Computed values

[CCSD(T)//ωB97X-D3(BJ)] gas-phase DI process e⁻ + MgCl(NH2) → 2e⁻ + MgCl⁺ + NH2 (remark: not checked against measurements): thermochemical onset at 0 K = 11.29 eV
[RPBE//rev-vdW-DF2] reaction Mo(acac)* + O* → Mo(CH3C(O)CHC(CH2)O)* + OH* on Mo(111), acac: acetylacetonate: activation barrier with respect to the separately adsorbed reactants = 0.70 eV
[PBE0-D3(BJ)//ωB97X-D3(BJ)] gaseous TaOF, name: fluorooxotantalum: singlet–triplet electronic energy gap (E_T − E_S) = 0.14 eV
[r2SCAN+rVV10//rev-vdW-DF2] CH3CO/Cu(111) (remark: the same calculation in rev-vdW-DF2 missed its lab check): formation energy (gas-phase references: CH4, H2O, H2) = 2.73 eV
[DFT-PBEsol] magnesium- and hafnium-codoped wurtzite GaN, with 8.33% and 8.33% of cation sites occupied, respectively, (0001) film at 0% biaxial strain, one quasi-random Ga40Mg4Hf4N48 cell, single domain (remark: not checked against measurements): elastic constant C11 = 305 GPa, elastic constant C12 = 128 GPa, elastic constant C13 = 102 GPa, elastic constant C33 = 304 GPa, elastic constant C44 = 81 GPa
[PBE0-D3(BJ)//ωB97X-D3(BJ)] the gas-phase dissociative ionization e⁻ + SiCl2(NiPr2) → SiCl(NiPr2) + Cl⁺ + 2 e⁻ (remark: not checked against measurements): thermochemical onset at 0 K = 15.84 eV
[DFT (r2SCAN)] interstitial hydrogen in amorphous indium gallium zinc oxide (In:Ga:Zn = 1:2:1), charge -1, with H bonded to Zn at 1.68 Å, In at 1.98 Å, and 2.44 Å from the nearest O (remark: a learned potential made the glass; this method's wavenumbers just missed their lab check): ω_max of H (harmonic) = 1399 cm⁻¹, Bader charge on H = -0.46 e
[HSE06 on r2SCAN geometries] amorphous In-Ga-Zn oxide (In:Ga:Zn = 3:1:2), In atom (bonded to 6 O at 2.07 to 2.41 Å), defect-free, quenched sample 4 (remark: such values missed their lab check, which had only other elements; a learned potential made the glass): ¹¹⁵In quadrupole coupling C_Q (eQV_zz/h) = 223 MHz
[LAK on r2SCAN geometries] non-crystalline In–Ga–Zn oxide with [In]:[Ga]:[Zn] = 4:1:1, In atom (bonded to 5 O; 3.08 Å from the defect) at an O vacancy holding two H (charge 0; as two H on metals; the missing O was bonded to 3 In and 1 Ga; nearest metals In at 2.2 Å, In at 2.2 Å, In at 2.2 Å, Ga at 2.3 Å and In at 3.1 Å) (remark: such values missed their lab check, which had only other elements; a learned potential made the glass): ¹¹⁵In quadrupole coupling C_Q (eQV_zz/h) = -113 MHz
[r2SCAN + transition-state theory with r2SCAN vibrations] Al2Y [Fd-3m, #227], 0.2 at.% excess Al (remark: this method missed its lab check on diffusion in compounds; a lower path may exist): Arrhenius activation energy of the Y net-transport diffusion coefficient (not the tracer one) at 300 °C = 1.15 eV, log10 of the mass-transport (non-tracer) diffusion coefficient of Y in cm²/s at 100 °C = -20.5, log10 of the mass-transport (non-tracer) diffusion coefficient of Y in cm²/s at 300 °C = -15.1, log10 of the mass-transport (non-tracer) diffusion coefficient of Y in cm²/s at 400 °C = -13.6, Arrhenius prefactor of the net-transport (non-tracer) diffusivity of Y = 1e-05 cm²/s, activation volume describing the pressure dependence of the net-transport, non-tracer diffusivity of Y = 1.18 atomic volumes
[rev-vdW-DF2] Ge in place of one Al atom 4.7 Å below the Al-terminated θ-CuAl2(001) surface (remark: this method missed its lab check on pure metals; not fully relaxed; run without spin, though it may be magnetic): substitutional energy of Ge at the Al site (μ_Ge and μ_Al from the pure solids) = 0.47 eV
[ωB97M-V//PBE0-D3(BJ)] gaseous MnCl(CO)5: ground-state multiplicity = 1
[LAK ΔSCF on r2SCAN geometries] amorphous In-Ga oxide (In:Ga = 2:1), In atom (neighbours O at 2.12, 2.16, 2.16, 2.19, 2.29 and 2.39 Å; nearest metal Ga at 3.13 Å; 2.61 Å from the defect) at interstitial H (charge +1; as a hydroxyl; nearest metals In at 2.4 Å, In at 2.6 Å, In at 2.7 Å, In at 2.7 Å and Ga at 2.9 Å) (remark: not checked against measurements; a learned potential made the glass; without the cell's charged background, about 0.2 eV higher per unit of positive charge): ΔE_B(In 3d) with respect to the pristine-film In average = 0.35 eV
[hybrid DFT (HSE06)] cubic diamond (C), manganese at a substitutional site, in its lowest form at each charge: relaxation volume in charge state +1 with the Fermi level at the valence band maximum = 8.9 Å^3, charge-state +1 relaxation volume, Fermi level pinned to the conduction band edge = 9.7 Å^3, rate of change of the formation energy with equibiaxial tensile strain in (001), charge +1, Fermi level at the top of the valence band = -459 meV/%, strain derivative of the defect formation energy under uniaxial tension along [110], charge state +1, Fermi level at the VBM = -227 meV/%
[PBE0-D3(BJ) on r2SCAN+rVV10 geometries] amorphous sp²-bonded BN, one H2 molecule, at one cell's lowest site, centred 3.05 Å from the nearest atom of the undisturbed glass, closest contact H to B 2.97 Å (remark: not checked against measurements; the glass is a bond-switching model; for the intact gas, which may also react with the glass): incorporation energy relative to the isolated gas species (negative if bound) = -0.16 eV
[PBEsol ΔSCF on r2SCAN+rVV10 geometries] (NH2 + H)/Si(100)-(2×1) (one pair per dimer, all NH2 on one side of the row), surface N atom (bonded to 2 H and Si, and to Si of the adsorbate; donating an H bond to N; 0.1 Å below the adsorbate-free surface's top heavy atom) beside intact adsorbed SiHCl3, coverage 0.85 per nm² (remark: its lab check passed, but had no case like this): N 1s core ionization energy (relative to the vacuum level of the surface with no adsorbate, calibrated using one experimental peak) = 403.26 eV
[RPBE//rev-vdW-DF2] CH3CCHCCH/CoSi(100) with mixed Co/Si termination (remark: the same calculation in rev-vdW-DF2 missed its lab check): E_form using CH4 gas and H2 gas as references = 6.30 eV
[transition-state theory on rev-vdW-DF2//r2SCAN+rVV10] amorphous Si3N4 film surface with NH2 and NH site densities of 4.3 and 4.3 nm⁻², respectively, reaction N-H* + RuCpEt(CO)2 → N-Ru(C5H5)(CO)2* + C2H6 (RuCpEt(CO)2 = dicarbonyl(cyclopentadienyl)(ethyl)ruthenium), 1.16 nm² cell, gas at 10 Pa (remark: this method missed its lab check on sticking probabilities; its edge-sharing tetrahedra may be unusually reactive; one patch of a glass that a learned potential made; the slab has a lower form; with estimated vibrations): log10 of the site-normalised net rate (s⁻¹) at 150 °C, parallel reactions not considered = -19.7, log10 of the site-normalised net rate (s⁻¹) at 250 °C, parallel reactions not considered = -16.5, log10 of the site-normalised net rate (s⁻¹) at 350 °C, parallel reactions not considered = -14.2, log10 of the site-normalised net rate (s⁻¹) at 450 °C, parallel reactions not considered = -12.6
[HISS] β-Ga2O3 [C2/m, #12], carbon incorporated on the oxygen sublattice, on the O site with 3 Ga neighbours at a mean 1.91 Å, net spin 1 μB at charge +3 and 0 μB at charge +2, in a metastable form at charge +3 (remark: it has rearranged away from the named sites; one charge is never the lowest (negative U); the host also self-traps holes; such barriers missed their lab check, and real ones can be far lower): classical barrier for hole capture at charge state +2 (configuration-coordinate diagram) = 0.14 eV, non-radiative hole-capture barrier by Marcus theory, starting from charge state +2 = 0.08 eV
[r2SCAN on r2SCAN+rVV10 geometries] 180° domain wall on (010) in ferroelectric orthorhombic Pca2_1 HfO2 with La substituted for Hf at the wall, with the tetragonal pattern kept and the polar layers in register, charge -1, defect at (0, 0, 0) of the non-polar parent's cell, one defect per 106 Å² of wall, wall moving with oxygen staying in its cation tetrahedron (remark: not checked against measurements): domain-wall propagation barrier in the absence of the defect, at equal wall area = 0.560 eV
[LAK on r2SCAN geometries] amorphous InGaZnO4, O atom (bonded to 2 In and 1 Zn; 2.91 Å from the defect) at an O vacancy holding two H (charge +2; as one H on metal and a hydroxyl; the missing O was bonded to 1 Ga and 3 Zn; nearest metals Zn at 1.8 Å, Zn at 1.9 Å, Zn at 2.7 Å, Ga at 3.1 Å and In at 3.4 Å) (remark: such values missed their lab check; a learned potential made the glass): ¹⁷O NMR quadrupolar coupling parameter C_Q = 5.47 MHz
[r2SCAN+rVV10] m-HfO2(-111)-supported Fe_6 cluster (bare support), lowest flat-lying form (remark: the flat form isn't level): r_min(Fe-Fe) within the cluster = 2.30 angstrom, minimum distance to surface O atoms = 1.89 angstrom, Bader net charge on the supported cluster (positive = electron-deficient) = 0.81 e, cluster net spin magnetic moment from Hirshfeld analysis = 18.6 μB, E_adh, frozen free-cluster reference (positive = bound) = 8.09 eV
[rev-vdW-DF2] hydroxylated (101) face of α-cristobalite SiO2 with 4.9 OH nm⁻² present as single silanols, band of the skeletal bend at N bonded to two C and Si (mixed with the skeletal bend at Si bonded to two C, N and O; one mode per cell) at the reacting site after the step O-H* + SiMe2(NMe2)2 → O-SiMe2(NMe2)* + HNMe2, 1.6 nm² cell (remark: not checked against measurements; the product may have lower forms; less sure, as it couples to atoms that were held): IR intensity per cell with the field normal to the surface = 45 km/mol
[r2SCAN+rVV10] unsupported w-GaN(0001) film (P6_3mc, 4 cation layers), bare, faces named by its polarization as cut (remark: not checked against measurements; the film left that phase as it relaxed, and what it became depends on the search): mean cation–anion bond length in cation layer 1 (numbered from the positively polarized face) = 1.841 angstrom, mean cation–anion bond length in cation layer 2 (numbered from the positively polarized face) = 1.840 angstrom, mean cation–anion bond length in cation layer 3 (numbered from the positively polarized face) = 1.840 angstrom, mean cation–anion bond length in cation layer 4 (numbered from the positively polarized face) = 1.841 angstrom